First-principles data

Compound; Space group; Case; Functional; Result
Ni3In; Pm-3m; -; PBEsol+DMFT; "largest lasting moment of a d shell in the paramagnet 0.200 μB; largest instantaneous moment of a d shell 1.000 μB; mass enhancement of the quasiparticles 1.904"
VNi2Al; Fm-3m, cubic; -; PBEsol+DMFT; "largest lasting moment of a d shell in the paramagnet 0.483 μB; largest instantaneous moment of a d shell 1.952 μB; mass enhancement of the quasiparticles 1.465"
magnesium manganese(III) oxide; Cmcm, orthorhombic; -; PBEsol+DMFT; "largest lasting moment of a d shell in the paramagnet 3.892 μB; largest instantaneous moment of a d shell 3.974 μB"
Sr2RhCdN; P4/mmm; -2% uniaxial strain along [001]; PBEsol+DMFT; "largest lasting moment of a d shell in the paramagnet 0.045 μB; largest instantaneous moment of a d shell 1.148 μB; mass enhancement of the quasiparticles 1.028"
HfZrVS6; R3, rhombohedral; -; PBEsol+DMFT; "largest lasting moment of a d shell in the paramagnet 1.048 μB; largest instantaneous moment of a d shell 1.909 μB; mass enhancement of the quasiparticles 1.930"
VGe; P2_13, cubic; -; PBEsol+DMFT; "largest lasting moment of a d shell in the paramagnet 0.206 μB; largest instantaneous moment of a d shell 1.911 μB; mass enhancement of the quasiparticles 1.297"
La2NiS4; Fmmm; -; PBEsol+DMFT; "largest lasting moment of a d shell in the paramagnet 0.536 μB; largest instantaneous moment of a d shell 1.105 μB; mass enhancement of the quasiparticles 2.737"
Co7Al; Fm-3m, cubic; (001) plane strained biaxially by +0.75%; PBEsol+DMFT; "largest lasting moment of a d shell in the paramagnet 0.614 μB; largest instantaneous moment of a d shell 1.611 μB; mass enhancement of the quasiparticles 1.899"